DFT results

Crystal, Space group, Case, Functional, Remark, ΔEf [eV]
monoclinic Cd₇HgSe₇Te, Cm, "neutral Hᵢ defect, 32-atom simulation cell, with respect to the elemental phases", PBEsol, -, 1.20
tetragonal MgTe₃Zn₂, I-4m2, "neutral Mg_Zn defect, 30-atom simulation cell, with respect to the elemental phases", SevenNet-0 (machine-learned potential), -, -0.81
tetragonal Al₂Fe₂Ir₂TiZr, P-4m2, "neutral Ir_Al defect (site 1 of 2), 32-atom simulation cell, with respect to the elemental phases", SevenNet-0 (machine-learned potential), -, 1.19
tetragonal As₂CaCo₂, I4/mmm, "neutral Va_As defect, 25-atom simulation cell, with respect to the elemental phases", PBEsol, -, 3.14
tetragonal Cu₅Rh₄, I4/mmm, "neutral Va_Cu defect (next to 4 Cu and 8 Rh), 27-atom simulation cell, Rh-rich chemical potentials", r2SCAN, -, 1.45
orthorhombic O₃Sr₂Zn, Immm, "neutral Va_Zn defect, 30-atom simulation cell, with respect to the elemental phases", r²SCAN+rVV10, doubtful: it includes the strain energy of another functional's geometry, 3.76
Ta5W2, R-3m, "neutral W vacancy, 28-atom cell, W-rich", r2SCAN, -, 3.32
Y8Si5As, I-4, "neutral Y vacancy (site 2 of 2), 28-atom cell, from the pure elements", PET-OMAD-S (machine-learned potential), -, 3.29
SnGe4S2Te3, Cm, "neutral Te vacancy (site 3 of 3), 30-atom cell, from the pure elements", PBEsol, -, 2.01
Ni3Bi2Se2, I213, "neutral Ni vacancy, 28-atom cell, from the pure elements", PBEsol, -, 0.37
trigonal AuBi₂Zr₆, P31m, "neutral Hᵢ defect, 27-atom simulation cell, with respect to the elemental phases", SG4, doubtful: it includes the strain energy of another functional's geometry, -0.68
monoclinic Ag₇Ba₃Pd₂, C2/m, "neutral Agᵢ defect, 36-atom simulation cell, with respect to the elemental phases", LDA, doubtful: it includes the strain energy of another functional's geometry, 1.67